## YCuTe2 (P3m1, #156), H in an interstitial position, growth conditions most conducive to defect formation
r2SCAN+rVV10 with HSE06 band edges results
formation energy with Fermi level in mid gap: 1.45 eV

## copper(I) sulfide (P43212, #96), neutral missing S atom, S-rich limit
DFT (r2SCAN) results
unrelaxed formation energy: 3.50 eV
change of net moment: 0.0 μB

## MgZn7O8 (P3m1), (21-30) surface, ending in half a plane of Zn2O2 over half a plane of Zn2O2, half a plane of Zn2O2, MgO (out of MgZnO2) and Zn2O2, from the bulk band edges
DFT (r2SCAN) results
ionization energy: 6.25 eV

## WC-type ZrSe (10-11), Se-terminated, with Zr beneath and, on the other side, Zr-terminated, with Se beneath
DFT (r2SCAN) results
mean surface energy: 1.41 J/m²
mean tensile surface stress averaged over directions: 1.5 N/m

## Sr5As4 (110) (Cmce, #64), terminated by a half-occupied layer of Sr, with Sr and As beneath
r2SCAN+rVV10 results
surface energy: 0.85 J/m2

## hexagonal gallium nitride, B at the Ga position complexed with a missing N atom
hybrid DFT (HSE06) results
metastable transition level above valence band (+3/+2): 0.87 eV
metastable transition level below conduction band (+3/+2): 2.33 eV
metastable transition level above valence band (+2/+1): 0.61 eV
metastable transition level below conduction band (+2/+1): 2.59 eV

## PtPS4 (101) (P-1, #2), S-terminated, with S and 2 S beneath
r2SCAN+rVV10 results
tensile surface stress averaged over directions: 0.0 N/m

## CaSc2S4 (Pnma, #62), missing Ca atom
hybrid DFT (HSE06) results
transition level above valence band (0/-2): 0.53 eV
transition level below conduction band (0/-2): 1.74 eV